Task: estimate the r²SCAN result for the Cr2Sc2Ba3As2O5 (001) surface (I4/mmm) (Ba termination above 2 O).
Answer: work function 2.57 eV

Task: estimate the r²SCAN result for the Ni2In-type GaPtMn (10-10) surface (a half layer of Mn termination above PtGa).
Answer: work function 4.31 eV

Q: What does r²SCAN+rVV10 give for RbPCl4 (C2/m)?
A: The layer thickness between outermost nuclei is 8.13 Å, the layer spacing in the crystal is 10.90 Å and the shortest contact between layers is 3.63 Å.

Q: What does r²SCAN+rVV10 with HSE06 band edges give for an In self-interstitial in InScTe3 (Cmc21) (remark: further charges may be stable)?
A: The transition level above valence band (+2/+1) is 0.21 eV and the transition level below conduction band (+2/+1) is 0.95 eV.

Q: What does r²SCAN give for a disordered solid solution of V0.375Zr0.625O2 (P21/c) (remark: The cell didn't keep the structure that is given, since its atoms lie 0.33 Å (rms) from their sites, so its values are those of a distorted form)?
A: The mean lengths of the given structures bonds (Zr–O) is 2.16 Å and the mean lengths of the given structures bonds (V–O) is 1.99 Å.

Task: estimate the r²SCAN+U+rVV10 result for the W6PCl17 (100) surface (C2) (Cl termination above 3 Cl).
Answer: tensile surface stress averaged over directions 0.0 N/m

Task: estimate the HSE result for the Sc2Te3 (10-1) surface (P21/m) (Te termination above Te and Sc, from the bulk band edges).
Answer: ionization potential 5.27 eV

Q: What does HSE give for the CuBaP2O7 (01-1) surface (P-1) (O termination above O, Ba and CuPO2, from the bulk band edges)?
A: The ionization potential is 7.49 eV.

Task: estimate the r²SCAN+rVV10 result for PdTa2Te7 (C2/m).
Answer: volume 27.7 Å³/atom

Q: What does r²SCAN+rVV10 give for BiSb2Te3 (P-3m1)?
A: The nearest neighbours (Sb–Sb) is 2.93 Å, the nearest neighbours (Sb–Te) is 3.01 Å and the nearest neighbours (Bi–Te) is 3.05 Å.

Task: estimate the HSE06 on a learned potential's paths result for Ba vacancy hopping in BaTaP2O8 (C2/m) (ion charge: 2, path: the easiest).
Answer: migration barrier 1.73 eV

Task: estimate the DD-RSH-CAM result for substitutional C on the As site in SnIn2MgAs4 (I-42m).
Answer: transition level above valence band (0/-1) 0.03 eV and transition level below conduction band (0/-1) 1.01 eV